{"compound": "MnRuCo₂Pt₂Ni₂", "space_group": "P4/mmm, #123", "method": "PBEsol", "DOS within ~0.4 eV of E_F [states/eV per atom]": 1.155, "spin polarisation in the vicinity of the Fermi level [%]": -7.53, "maximum local spin moment [μB]": 3.383}